Calculated properties

We ran r²SCAN on the Va_O–Va_O center in wurtzite beryllium monoxide (net charge -2 e) (remark: such values missed their lab check) and found that its initial-state ΔEB(O 1s) w.r.t. perfect crystal (avg. of 2 atoms at r = 2.3 Å from defect center, lower-valued of 2 site types at this r) is -1.42 eV, its initial-state ΔEB(O 1s) w.r.t. perfect crystal (avg. of 2 atoms at r = 2.3 Å from defect center, higher-valued of 2 site types at this r) is -1.15 eV, its mean initial-state O 1s binding energy shift of 2 atoms at 3.0 Å from the defect centre, relative to the pristine crystal is -0.94 eV, its initial-state ΔEB(O 1s) w.r.t. perfect crystal (avg. of 2 atoms at r = 3.5 Å from defect center, lower-valued of 2 site types at this r) is -0.95 eV, its initial-state ΔEB(O 1s) w.r.t. perfect crystal (avg. of 2 atoms at r = 3.5 Å from defect center, higher-valued of 2 site types at this r) is -0.81 eV and its initial-state shift in O 1s core-electron binding energy (ΔCEBE) from its perfect-crystal value, for a single atom 3.6 Å from the defect center is -2.36 eV. When the Ba_Hf–F_O center in m-hafnium(IV) oxide (charge state -1, at the O site coordinated by 3 Hf at 2.04–2.14 Å) is calculated with r²SCAN (remark: such values missed their lab check), the initial-state shift in O 1s core-electron binding energy (ΔCEBE) from its perfect-crystal value, for a single atom 2.3 Å from the defect center is -0.51 eV, the initial-state shift in O 1s core-electron binding energy (ΔCEBE) from its perfect-crystal value, for a single atom 2.5 Å from the defect center is -0.71 eV, the initial-state shift in O 1s core-electron binding energy (ΔCEBE) from its perfect-crystal value, for a single atom 2.6 Å from the defect center is -0.67 eV, the initial-state shift in O 1s core-electron binding energy (ΔCEBE) from its perfect-crystal value, for a single atom 2.8 Å from the defect center is -0.68 eV, the initial-state shift in O 1s core-electron binding energy (ΔCEBE) from its perfect-crystal value, for a single atom 3.0 Å from the defect center is -0.05 eV and the initial-state shift in O 1s core-electron binding energy (ΔCEBE) from its perfect-crystal value, for a single atom 3.2 Å from the defect center is -0.60 eV. We ran r²SCAN on the Zr_Y–H_i center in cubic yttrium sesquioxide (#206) (q = 0, Y site (6 × O, 2.28 Å)) (remark: such values missed their lab check) and found that its initial-state shift in O 1s core-electron binding energy (ΔCEBE) from its perfect-crystal value, for a single atom 3.6 Å from the defect center is 0.36 eV, its initial-state shift in O 1s core-electron binding energy (ΔCEBE) from its perfect-crystal value, for a single atom 3.8 Å from the defect center is -0.18 eV, its initial-state shift in O 1s core-electron binding energy (ΔCEBE) from its perfect-crystal value, for a single atom 4.1 Å from the defect center is -0.22 eV and its initial-state shift in O 1s core-electron binding energy (ΔCEBE) from its perfect-crystal value, for a single atom 4.2 Å from the defect center is 0.37 eV. We ran r²SCAN on the Va_Zr–H_i center in zircon (ZrSiO4) (net charge -3 e) (remark: such values missed their lab check) and found that its initial-state shift in O 1s core-electron binding energy (ΔCEBE) from its perfect-crystal value, for a single atom 2.8 Å from the defect center is -2.03 eV, its initial-state shift in Si 2p core-electron binding energy (ΔCEBE) from its perfect-crystal value, for a single atom 2.8 Å from the defect center is -1.24 eV, its initial-state shift in Si 2p core-electron binding energy (ΔCEBE) from its perfect-crystal value, for a single atom 3.0 Å from the defect center is -0.37 eV, its initial-state shift in O 1s core-electron binding energy (ΔCEBE) from its perfect-crystal value, for a single atom 3.1 Å from the defect center is -1.78 eV, its initial-state shift in Si 2p core-electron binding energy (ΔCEBE) from its perfect-crystal value, for a single atom 3.3 Å from the defect center is -1.21 eV and its initial-state shift in O 1s core-electron binding energy (ΔCEBE) from its perfect-crystal value, for a single atom 3.6 Å from the defect center is -0.62 eV. We ran r²SCAN on the Mg_Zr–Ti_Zr center in monoclinic zirconium(IV) oxide (#14) (net charge 0 e) (remark: such values missed their lab check) and found that its initial-state shift in O 1s core-electron binding energy (ΔCEBE) from its perfect-crystal value, for a single atom 3.0 Å from the defect center is 2.33 eV, its initial-state shift in O 1s core-electron binding energy (ΔCEBE) from its perfect-crystal value, for a single atom 3.2 Å from the defect center is -0.09 eV, its initial-state shift in O 1s core-electron binding energy (ΔCEBE) from its perfect-crystal value, for a single atom 3.3 Å from the defect center is -0.09 eV, its initial-state shift in O 1s core-electron binding energy (ΔCEBE) from its perfect-crystal value, for a single atom 3.6 Å from the defect center is -0.08 eV, its initial-state shift in O 1s core-electron binding energy (ΔCEBE) from its perfect-crystal value, for a single atom 3.8 Å from the defect center is -0.18 eV and its O 1s binding energy shift from the defect-free crystal in the initial-state approximation, for one atom 4.1 Å from the defect centre (lower value of 2 site types at this distance) is -0.37 eV. We ran r²SCAN on the Hf_La–Zr_La center in A-lanthanum sesquioxide (charge state 0, at the O site coordinated by 4 La at 2.37–2.45 Å) (remark: such values missed their lab check) and found that its initial-state shift in O 1s core-electron binding energy (ΔCEBE) from its perfect-crystal value, for a single atom 1.3 Å from the defect center is -0.14 eV, its initial-state shift in O 1s core-electron binding energy (ΔCEBE) from its perfect-crystal value, for a single atom 1.6 Å from the defect center is 0.28 eV, its mean initial-state O 1s binding energy shift of 2 atoms at 2.7 Å from the defect centre, relative to the pristine crystal is 0.20 eV, its mean initial-state O 1s binding energy shift of 2 atoms at 3.1 Å from the defect centre, relative to the pristine crystal is 0.30 eV, its mean initial-state O 1s binding energy shift of 2 atoms at 3.6 Å from the defect centre, relative to the pristine crystal is -0.32 eV and its mean initial-state O 1s binding energy shift of 2 atoms at 3.8 Å from the defect centre, relative to the pristine crystal is 0.31 eV. We ran r²SCAN on the Sr_Hf–Y_Hf center in ordered Hf0.5Zr0.5O2 (#7) (ferroelectric orthorhombic phase with alternating (001) planes of Hf and Zr, q = -1) (remark: such values missed their lab check) and found that its O 1s binding energy shift from the defect-free crystal in the initial-state approximation, for one atom 4.2 Å from the defect centre (lower value of 2 site types at this distance) is -0.63 eV and its initial-state O 1s core-level binding energy shift relative to the pristine crystal for an atom 4.2 Å from the defect center (higher value of 2 inequivalent site types at that distance) is -0.48 eV. When the La_Hf–Va_O center in zircon-type hafnium(IV) silicate (net charge +1 e) is calculated with r²SCAN (remark: such values missed their lab check), the initial-state shift in O 1s core-electron binding energy (ΔCEBE) from its perfect-crystal value, for a single atom 2.3 Å from the defect center is 0.17 eV, the mean initial-state O 1s binding energy shift of 2 atoms at 2.5 Å from the defect centre, relative to the pristine crystal is -0.07 eV, the mean initial-state O 1s binding energy shift of 2 atoms at 2.6 Å from the defect centre, relative to the pristine crystal is -0.24 eV, the mean initial-state O 1s binding energy shift of 2 atoms at 3.2 Å from the defect centre, relative to the pristine crystal is 0.49 eV, the initial-state chemical shift of the oxygen 1s binding energy, referenced to the perfect host, for the atom with the 3rd highest value among 3 distinct kinds located 3.3 Å from the centre of the defect is -0.20 eV and the initial-state ΔEB(O 1s) w.r.t. perfect crystal (one atom at r = 3.3 Å from defect center, 2nd highest value of 3 site types at this r) is -0.11 eV.